Formula; Case; Theory; Remark; Result
low-density non-crystalline InGaZnO4 (mass density 4.75 g/cm³); "Zn atom (with a share of the trapped electrons; neighbours O at 1.87 and 1.95 Å; nearest metal Ga at 2.51 Å; 1.34 Å from the defect) at an O vacancy (charge 0; the missing O was bonded to 2 Ga and 1 Zn; nearest metals Zn at 1.3 Å, Ga at 1.6 Å, Ga at 1.7 Å, Ga at 3.5 Å and In at 3.8 Å)"; HSE06 ΔSCF on r2SCAN geometries; "not checked against measurements; a learned potential made the glass"; Zn 2p core-level shift (CLS) from the mean Zn binding energy in the pristine film 0.47 eV
amorphous In-Ga-Zn-O (In:Ga:Zn = 5:1:3); "Zn atom (neighbours O at 1.92, 1.99, 2.07 and 2.21 Å; H at 1.68 Å; nearest metal Zn at 2.77 Å; 1.68 Å from the defect) at interstitial H (charge -1; as H on metal; nearest metals Zn at 1.7 Å, In at 1.7 Å, Zn at 2.5 Å, In at 3.1 Å and In at 3.3 Å)"; LAK ΔSCF on r2SCAN geometries; "not checked against measurements; a learned potential made the glass; usually not the lowest form at this charge; without the cell's charged background, about 0.2 eV higher per unit of positive charge"; Zn 2p core-level shift (CLS) from the mean Zn binding energy in the pristine film -0.33 eV
amorphous In-Ga-Zn oxide (In:Ga:Zn = 1:3:6); metal atom (of those within 4 Å) whose 1s level changes most at an O vacancy (charge +2); HSE06 ΔSCF on r2SCAN geometries; "not checked against measurements; a learned potential made the glass; without the cell's charged background, about 0.2 eV higher per unit of positive charge; some sites aren't minima in HSE06; some sites include a lasting rearrangement of the glass"; "Zn 2p XPS binding-energy shift from the element's average in the defect-free film (mean over 12 Zn-occupied sites) 0.55 eV; Zn 2p CLS (min. of 12 Zn sites, site BE minus average Zn BE in the defect-free film) -0.56 eV; highest Zn 2p core-level shift among 12 Zn sites, relative to the mean Zn 2p binding energy of the defect-free film 1.23 eV; mean Zn 2p core-level binding-energy shift over the 9 sites bonded to 3 O (relative to the Zn mean in the defect-free film) 0.74 eV; mean Zn 2p core-level binding-energy shift over the 3 sites bonded to 4 O (relative to the Zn mean in the defect-free film) -0.02 eV"
ZnO (zinc oxide); substitutional P on the O site, charge -1, atom: Zn with 3 O at 2.00 Å and 1 P at 2.21 Å, 2.2 Å from the defect; r2SCAN ΔSCF; such values missed their lab check, which had only other elements; "Zn 2p core-level binding energy shift from the defect-free crystal -0.63 eV; initial-state contribution to the Zn 2p core-level shift relative to the perfect crystal -0.03 eV; core-hole screening component of the zinc 2p XPS chemical shift vs. the defect-free crystal -0.60 eV"
amorphous In-Ga-Zn-O (In:Ga:Zn = 4:2:3); "Zn atom (neighbours O at 1.92, 2.01, 2.05, 2.12 and 2.32 Å; nearest metal Zn at 3.03 Å; 2.64 Å from the defect) at interstitial H (charge +1; as a hydroxyl; nearest metals Zn at 2.3 Å, Zn at 2.6 Å, Zn at 2.7 Å, In at 2.8 Å and In at 2.8 Å)"; LAK ΔSCF on r2SCAN geometries; "not checked against measurements; a learned potential made the glass; without the cell's charged background, about 0.2 eV higher per unit of positive charge"; Zn 2p core-level shift (CLS) from the mean Zn binding energy in the pristine film 0.05 eV
amorphous In-Zn mixed oxide with a molar In-to-Zn ratio of 1:5; "Zn atom (with a share of the trapped electrons; neighbours O at 1.92, 1.94 and 1.98 Å; nearest metal Zn at 2.69 Å; 2.18 Å from the defect) at an O vacancy (charge 0; the missing O was bonded to 3 In and 2 Zn; nearest metals In at 1.5 Å, Zn at 2.2 Å, Zn at 2.3 Å, In at 2.6 Å and In at 2.6 Å)"; LAK ΔSCF on r2SCAN geometries; "not checked against measurements; a learned potential made the glass"; Zn 2p core-level shift (CLS) from the mean Zn binding energy in the pristine film -0.41 eV
amorphous Al2O3 film on amorphous InGaZnO4; "Zn atom (bonded to 4 O at 1.94 to 2.06 Å; 2.3 Å from the defect's centre; 7.0 Å into the amorphous InGaZnO4 from the interface) at an O vacancy (charge 0; 6.4 Å into the amorphous InGaZnO4 from the interface) in a stack"; r2SCAN ΔSCF on HSE06 geometries; "atoms' shifts narrowly missed their lab check; one small model of the interface"; change in the same atom's Zn 2p binding energy on introducing the defect 0.47 eV
amorphous In-Ga-Zn oxide (In:Ga:Zn = 5:1:6); "Zn atom (neighbours O at 1.95, 1.96 and 2.06 Å; H at 1.69 Å; nearest metal Zn at 2.74 Å; 1.69 Å from the defect) at an O vacancy holding one H (charge +1; as H on metal; the missing O was bonded to 2 In and 2 Zn; nearest metals Zn at 2.2 Å, In at 2.2 Å, Zn at 2.6 Å, Zn at 2.6 Å and In at 2.7 Å)"; LAK ΔSCF on r2SCAN geometries; "not checked against measurements; a learned potential made the glass; without the cell's charged background, about 0.2 eV higher per unit of positive charge"; Zn 2p core-level shift (CLS) from the mean Zn binding energy in the pristine film 0.30 eV